Na3BaNiBi5 in P4/nmm by r2SCAN -> reflectance difference between polarizations at 633 nm 69 points
ZnSc8Ti9N18 in R-3m by r2SCAN -> reflectance difference between polarizations at 633 nm 10 points, mean interband contribution to Im ε between 800 and 2500 nm 4.6, average C_abs/V of a small sphere in water (λ = 700–1350 nm) 23.0 μm² per μm³, average C_abs/V of a small sphere in water (λ = 400–700 nm) 15.9 μm² per μm³
Sr6CaBi2F10 in Cmmm by r2SCAN -> reflectance difference between polarizations at 633 nm 73 points, mean interband contribution to Im ε between 800 and 2500 nm 0.1, average C_abs/V of a small sphere in water (λ = 700–1350 nm) 43.0 μm² per μm³, average C_abs/V of a small sphere in water (λ = 400–700 nm) 4.5 μm² per μm³
CaZr2N3 in P-3m1 by r2SCAN -> reflectance difference between polarizations at 633 nm 32 points, mean interband contribution to Im ε between 800 and 2500 nm 10.7, average C_abs/V of a small sphere in water (λ = 700–1350 nm) 22.5 μm² per μm³, average C_abs/V of a small sphere in water (λ = 400–700 nm) 13.6 μm² per μm³
In3HfO6 in R-3 by r2SCAN -> reflectance difference between polarizations at 633 nm 1 points, mean interband contribution to Im ε between 800 and 2500 nm 4.4, average C_abs/V of a small sphere in water (λ = 700–1350 nm) 25.6 μm² per μm³, average C_abs/V of a small sphere in water (λ = 400–700 nm) 6.2 μm² per μm³
NaSc3S4 in R-3m by r2SCAN+rVV10 -> reflectance difference between polarizations at 633 nm 50 points
SrZr2N3 in P-3m1 by r2SCAN -> reflectance difference between polarizations at 633 nm 18 points, mean interband contribution to Im ε between 800 and 2500 nm 9.2, average C_abs/V of a small sphere in water (λ = 700–1350 nm) 27.7 μm² per μm³, average C_abs/V of a small sphere in water (λ = 400–700 nm) 10.1 μm² per μm³
KSrNi2H6 in Fm-3m by r2SCAN -> reflectance difference between polarizations at 633 nm 0 points, mean interband contribution to Im ε between 800 and 2500 nm 12.1, average C_abs/V of a small sphere in water (λ = 700–1350 nm) 9.5 μm² per μm³, average C_abs/V of a small sphere in water (λ = 400–700 nm) 41.0 μm² per μm³
Rb12Ag3O5 in P321 by r2SCAN+rVV10 -> reflectance difference between polarizations at 633 nm 8 points